Computed values

formula & space group & system & theory & remark & result \\
\hline
orthorhombic W$_{2}$VSnS$_{8}$ & Imm2, No. 44 & - & HSE & - & largest spin moment on one atom 1.444 μB \\
orthorhombic ordered Hf$_{1.5}$Zr$_{0.5}$Co & Pmc2$_{1}$, No. 26 & (110) surface plane, 7.6 Å thick & GGA-PBEsol & - & density of states within about 0.2 eV of the Fermi level 0.874 states/eV per atom \\
orthorhombic RbIO$_{2}$F$_{2}$ & Pca2$_{1}$, No. 29 & (100) surface plane, 8.4 Å thick & HSE & - & surface energy 0.18 J/m2 \\
monoclinic SnGe$_{2}$Si$_{4}$ & C2, No. 5 & P substituting for Si (PSi) (site 2 of 8), 1 of 16 replaced & MS-B86bl & doubtful: it includes the strain energy of another functional's geometry & substitution energy 0.57 eV \\
rhombohedral ordered Cd$_{0.5}$Zn$_{0.5}$Te & R3m, No. 160 & In substituting for Zn (InZn), 1 of 7 replaced & GGA-PBEsol & doubtful & substitution energy 0.71 eV \\
tetragonal Ag$_{3}$CuAl$_{2}$ & P4mm, No. 99 & (110) surface plane, 8.6 Å thick & GAM & - & density of states within about 0.2 eV of the Fermi level 0.319 states/eV per atom \\
PdAl & P213 & Zn substituting for Al, 1 in 16 & HSE & doubtful: it includes the strain energy of another functional's geometry & substitution energy 1.05 eV \\
Hf3NbAl8 & R3m & neutral Nb-on-Al antisite (site 2 of 4), 48-atom cell & r²SCAN+SOC & - & density of states within about 0.4 eV of the Fermi level 0.385 states/eV per atom \\
monoclinic NaBiHf$_{2}$O$_{6}$ & C2/m, No. 12 & - & r²SCAN & - & computed widest gap near the Fermi level 3.611 eV; computed gap between filled and empty levels 3.611 eV \\
hexagonal Nb$_{4}$NiInC$_{2}$ & P$\bar{6}$m2, No. 187 & (11$\bar{2}$0) surface plane, 4.7 Å thick & HSE & doubtful & density of states within about 0.2 eV of the Fermi level 0.346 states/eV per atom \\
Ta4AlSi & P4/mcc & neutral B interstitial, 24-atom cell & r²SCAN & - & largest shift of a host atom 0.459 Å \\
orthorhombic Ga$_{2}$Al$_{5}$As$_{7}$ & Imm2, No. 44 & neutral Al interstitial ($\mathrm{Al_{i}}$), 28 atoms per supercell, pure elements as reference & GGA-PBEsol & - & formation energy 2.72 eV \\
Ti6CN2 & P42/mnm & (001) surface, 4.6 Å film & PET-MAD-S 1.6 (machine-learned potential) & - & surface energy 2.93 J/m2 \\
Li2NbO3 & C2/m & - & HSE & - & formation energy -2.43 eV/atom \\
monoclinic ordered CaSn$_{0.5}$Si$_{0.5}$O$_{3}$ & C2/m, No. 12 & - & MACE-MPA-0 (machine-learned potential) & - & elastic Debye temperature 627.9 K \\
monoclinic Ag$_{2}$HgGeSe$_{2}$Te$_{2}$ & C2, No. 5 & Cu substituting for Hg (CuHg), 1 of 4 replaced & HSE & - & computed widest gap near the Fermi level 0.425 eV; computed gap between filled and empty levels 0.000 eV \\
monoclinic HfTi$_{3}$P$_{5}$ & Cm, No. 8 & - & r²SCAN & - & reflectance at 589 nm 48.53 %; refractive index at 589 nm 3.309; extinction coefficient at 589 nm 2.674; refractive index at 193 nm 1.678; extinction coefficient at 193 nm 2.061 \\
trigonal ordered Cs$_{0.5}$Rb$_{0.5}$CdP & P$\bar{3}$m1, No. 164 & - & HSE & - & lattice constant a 4.429 Å; lattice constant c 11.20 Å; density 4.409 g/cm³; mean distance to the nearest neighbour 2.967 Å; shortest distance between two atoms 2.557 Å \\
orthorhombic TiWSi & Pnma, No. 62 & (100) surface plane, 10.0 Å thick & HSE & - & density of states within about 0.2 eV of the Fermi level 0.481 states/eV per atom \\
Sr5O4 & I4/m & (101) surface, 8.8 Å film & r²SCAN & - & surface energy 0.63 J/m2 \\
monoclinic TaW$_{2}$Mo$_{8}$ & C2/m, No. 12 & (110) surface plane, 12.4 Å thick & r²SCAN & - & mean distance to the nearest neighbour 2.625 Å; distance between the film's outermost nuclei 11.61 Å; shortest distance between two atoms 2.483 Å \\
rhombohedral Zr$_{2}$InC & R$\bar{3}$m, No. 166 & Sn substituting for In (SnIn), 1 of 7 replaced & MS1 & doubtful: it includes the strain energy of another functional's geometry & substitution energy -0.41 eV \\
tetragonal La$_{5}$NS$_{4}$ & I4/mmm, No. 139 & (110) surface plane, 5.7 Å thick & r²SCAN+rVV10 & - & work function 2.10 eV \\
CuAl2-type FeGe$_{2}$ & - & Mg substituting for Ge (MgGe), 1 of 16 replaced & PBEsol+DMFT & - & largest lasting moment of a d shell in the paramagnet 0.887 μB; largest instantaneous moment of a d shell 1.866 μB \\